DFT results

Q: What does HSE06 hybrid DFT give for calcium lanthanum telluride (CaLa2Te3) (P-3m1) (+3.6% shear strain between [0001] and [1-100]) (remark: without LO-TO splitting)?
A: The highest zone-center phonon frequency is 188 cm⁻¹.

Task: estimate the DFT (PBEsol) result for In2SnBi2 intermetallic (C2/m) (-1% biaxial strain in the (100) plane).
Answer: mean in-plane stress, positive in tension -0.753 GPa

Q: What does HSE06 hybrid DFT give for HfMoNi2Ge4 (P4mm)?
A: The computed band gap is 0.0 eV.

Q: What does PET-OMat-S (machine-learned potential) give for MgLiSeI (R3m)?
A: The shear modulus (Hill average) is 9.75 GPa, the Young's modulus (Hill average) is 26.18 GPa, the elastic constant C11 is 47.39 GPa, the elastic constant C12 is 23.37 GPa, the elastic constant C13 is 16.49 GPa and the elastic constant C33 is 43.19 GPa.

Task: estimate the DFT-LDA result for 3R-GaCuO2 (+1% biaxial strain in the (10-10) plane).
Answer: lowest optical phonon at the zone centre (negative if imaginary) 133.3 cm⁻¹

Task: estimate the r2SCAN meta-GGA result for NbZr3N4 (Pmmm).
Answer: volume 12 Å³ per atom

Q: What does HSE06 hybrid DFT give for Ag2CdSiSe3Te (Cm) (+3% biaxial strain in the (100) plane)?
A: The volume is 28 Å³ per atom.

Q: What does r2SCAN meta-GGA give for ZrPtCoZn intermetallic (I-4m2)?
A: The density of states within about 0.2 eV of the Fermi level is 0.324 states/eV per atom, the mean Fermi velocity is 5.095 10⁵ m/s, the spin polarisation near the Fermi level is 71.35 % and the largest spin moment on one atom is 1.455 μB.

Task: estimate the DFT-LDA result for AlGa2BN4 (P-42m).
Answer: mean electron effective mass 0.31 electron masses

Task: estimate the DFT (PBEsol) result for rock-salt LaAs (Fm-3m).
Answer: Poisson's ratio (Hill average) 0.256, longitudinal speed of sound in a polycrystal 4.512 km/s, transverse speed of sound in a polycrystal 2.583 km/s and elastic Debye temperature 279.7 K

Q: What does DFT (PBEsol) give for Y2Pt3PdAl2 intermetallic (P3m1)?
A: The volume is 18 Å³ per atom.

Q: What does MACE-MPA-0 (machine-learned potential) give for Mg3CuNi2In3 intermetallic (P-62m)?
A: The elastic constant C44 is 32.62 GPa, the Poisson's ratio (Hill average) is 0.318, the longitudinal speed of sound in a polycrystal is 4.091 km/s, the transverse speed of sound in a polycrystal is 2.113 km/s and the elastic Debye temperature is 270.5 K.